{"formula": "α-cristobalite SiO2(101) with 4.9 single silanols per nm²", "case": "C atom (in C12H15HfO; bonded to 3 H and C; one of 2 alike) of the adsorbed product of the step O-Hf(MeCp)2(OMe)* + H2O + H2O → O-Hf(MeCp)2(OH)* + MeOH + H2O (earlier: Hf(MeCp)2Me(OMe) binds at O-H and loses Me as CH4), coverage 0.61 per nm²", "xc": "HSE06 ΔSCF on r2SCAN+rVV10 geometries", "remark": "not checked against measurements; the product may have lower forms", "core-level C 1s binding-energy shift (relative to C bonded to 3 H and C in gaseous Hf(MeCp)2Me(OMe)) [eV]": 0.27}
{"formula": "α-Al₂O₃ (0001) (hydroxylated, bridging OH: 15.3 nm⁻²)", "case": "C atom (in C2H6Al; bonded to 3 H and Al; one of 2 alike) of the adsorbed product of the step O-SiMe3* + AlMe3 → O-AlMe2* + SiMe4 (earlier: SiMe3(NMe2) binds at O-H and loses NMe2 as HNMe2), adsorbed at an areal density of 0.73/nm²", "xc": "r2SCAN ΔSCF on r2SCAN+rVV10 geometries", "remark": "not checked against measurements; the product may have lower forms", "C 1s BE shift from the vapor-phase AlMe3 value for C with bonds to 3 H and Al [eV]": -1.84, "initial-state contribution to the C 1s core-level shift relative to C bonded to 3 H and Al in gas-phase AlMe3 [eV]": -0.96, "final-state (screening) part of the C 1s shift (relative to C bonded to 3 H and Al in gaseous AlMe3) [eV]": -0.88}
{"formula": "bare W(110) surface", "case": "C atom (in C8H10O2Ru; bonded to O and Ru, and to 3 W of the surface; C-O 1.31 Å, C-Ru 2.03 Å, C-surface W 2.19 to 2.33 Å) of reacted tricarbonyl(2,3-dimethylbutadiene)ruthenium (split into C8H10O2Ru (on W) and CO (on W)), adsorbed at an areal density of 0.88/nm²", "xc": "RPBE ΔSCF on r2SCAN+rVV10 geometries", "remark": "not checked against measurements; other products may be lower", "chemical shift ΔEb of the C 1s photoelectron line, aligned to vacuum by adding the pre-adsorption work function and referred to C attached to O and Ru in gas-phase Ru(dmbd)(CO)₃ [eV]": -3.13}
{"formula": "bare Ir(111) surface", "case": "C atom (in CO; bonded to O, and to Ir of the surface) of reacted COS (split into CO (on Ir) and S (on Ir)), adsorbed at an areal density of 0.98/nm²", "xc": "r2SCAN ΔSCF on r2SCAN+rVV10 geometries", "remark": "not checked against measurements; other products may be lower", "C 1s core-electron binding energy shift (ΔCEBE) from the C with bonded neighbours O and S in COS vapour, once the pre-adsorption work function is added to the surface value [eV]": -3.70, "initial-state part of the C 1s shift (relative to C bonded to O and S in gaseous COS, after adding the adsorbate-free surface's work function) [eV]": -0.09, "final-state (screening) part of the C 1s shift (relative to C bonded to O and S in gaseous COS, after adding the adsorbate-free surface's work function) [eV]": -3.61}
{"formula": "GaAs(110), with one OH on each top Ga and one H on each top As", "case": "C atom (in C6H18HfN3; bonded to 3 H and N; one of 6 alike) of the adsorbed product of the step O-H* + Hf(NMe2)4 → O-Hf(NMe2)3* + HNMe2, coverage 0.74 per nm²", "xc": "PBEsol ΔSCF on r2SCAN+rVV10 geometries", "remark": "not checked against measurements; the surface is metastable, as it has a lower form; the product may have lower forms", "C 1s core-level shift with respect to C bound to 3 H and N in gas-phase Hf(NMe2)4 [eV]": -0.89}
{"formula": "4H-SiC", "sg": "P63mc", "case": "interstitial H, 4H polytype, charge +1, atom: C with 1 H at 1.11 Å and 4 Si at 1.94 to 2.01 Å, 1.1 Å from the defect", "xc": "HSE06 ΔSCF on r2SCAN geometries", "remark": "such values missed their lab check; it made C-H's shift too negative", "carbon 1s core-electron binding energy minus its value at the same site in the defect-free lattice [eV]": 1.61, "ΔEB(C 1s) relative to the perfect-crystal C site average [eV]": 1.59}
{"formula": "bare Ru(0001) surface", "case": "C atom (in C2H6N; bonded to 3 H and N; one of 2 alike) of reacted W(NtBu)2(NMe2)2 (split into C10H24N3W (on Ru) and C2H6N (on Ru)), adsorbed at an areal density of 0.63/nm²", "xc": "RPBE ΔSCF on r2SCAN+rVV10 geometries", "remark": "not checked against measurements; other products may be lower", "core-level C 1s binding-energy shift (relative to C bonded to 3 H and N in gaseous W(NtBu)2(NMe2)2, after adding the adsorbate-free surface's work function) [eV]": -0.92}
{"formula": "Si(100)-(2×1) with two Cl atoms per dimer, one at each end", "case": "C atom (in C4H8O; bonded to H, O and C, and to Si of the surface) of reacted butanal (inserted into a surface Si-Si bond), adsorbed at an areal density of 0.85/nm²", "xc": "PBEsol ΔSCF on r2SCAN+rVV10 geometries", "remark": "not checked against measurements; other products may be lower", "core-level C 1s binding-energy shift (relative to C bonded to H, O and C in gaseous butanal) [eV]": -2.78}
{"formula": "bare Mo(110) surface", "case": "C atom (bonded to H and 2 C, and to Mo of the surface; C-C 1.43 to 1.45 Å, C-surface Mo 2.53 Å) of intact adsorbed pyridine, adsorbed at an areal density of 0.89/nm²", "xc": "PBEsol ΔSCF on r2SCAN+rVV10 geometries", "remark": "not checked against measurements", "core-level C 1s binding-energy shift (relative to C bonded to H and 2 C in gaseous pyridine, 1.39 and 1.39 Å from its heavy neighbours, after adding the adsorbate-free surface's work function) [eV]": -1.69}
{"formula": "amorphous HfO₂ surface at a coverage of 6.7 OH per nm²", "case": "C atom (bonded to H and 2 N; C-N 1.33 to 1.35 Å) of intact adsorbed 1,2,4-triazole, adsorbed at an areal density of 0.84/nm²", "xc": "r2SCAN ΔSCF on r2SCAN+rVV10 geometries", "remark": "not checked against measurements; one small patch, and a learned potential made the glass; less sure, as electrons probably drifted into a level that the hole pulls down", "core-level C 1s binding-energy shift (relative to C bonded to H and 2 N in gaseous triazole, 1.32 and 1.36 Å from its heavy neighbours) [eV]": -0.86, "final-state (screening) part of the C 1s shift (relative to C bonded to H and 2 N in gaseous triazole, 1.32 and 1.36 Å from its heavy neighbours) [eV]": -1.49}
{"formula": "amorphous Si₃N₄ with areal densities of 4.3 × 10¹⁴ NH₂/cm² and 4.3 × 10¹⁴ NH/cm²", "case": "C atom (bonded to 3 H and N; C-N 1.46 Å) of intact adsorbed Zr(NMe2)4, adsorbed at an areal density of 0.86/nm²", "xc": "PBEsol ΔSCF on r2SCAN+rVV10 geometries", "remark": "not checked against measurements; one small patch, and a learned potential made the glass; the surface is metastable, as it has a lower form; partly dissociated, with a bond stretched by over 18%; a bond of the surface opens", "C 1s CLS (reference: C coordinated to 3 H and 1 N in a free Zr(NMe2)4 molecule) [eV]": -1.89}
{"formula": "amorphous InGaZnO₄ surface at a coverage of 6.9 OH per nm²", "case": "C atom (in C5H8InO3; bonded to O and 2 C; one of 2 alike) of the adsorbed product of the step O-In(acac)2* + H2O → O-In(OH)(acac)* + Hacac (earlier: In(acac)3 binds at O-H and loses acac as Hacac), adsorbed at an areal density of 0.86/nm²", "xc": "r2SCAN ΔSCF on r2SCAN+rVV10 geometries", "remark": "not checked against measurements; one small patch, and a learned potential made the glass; the surface is metastable, as it has a lower form; the product may have lower forms", "core-level C 1s binding-energy shift (relative to C bonded to O and 2 C in gaseous In(acac)3) [eV]": -0.49, "initial-state part of the C 1s shift (relative to C bonded to O and 2 C in gaseous In(acac)3) [eV]": 0.47, "final-state (screening) part of the C 1s shift (relative to C bonded to O and 2 C in gaseous In(acac)3) [eV]": -0.96}
{"formula": "SiO2 on 3C-SiC(001)", "case": "C atom (bonded to 4 Si at 1.88 to 1.89 Å; 6.1 Å into the 3C-SiC from the interface) in a stack", "xc": "r2SCAN ΔSCF on HSE06 geometries", "remark": "atoms' shifts narrowly missed their lab check; one small model of the interface", "core-level C 1s binding-energy shift (relative to the mean line inside the 3C-SiC) [eV]": 0.00}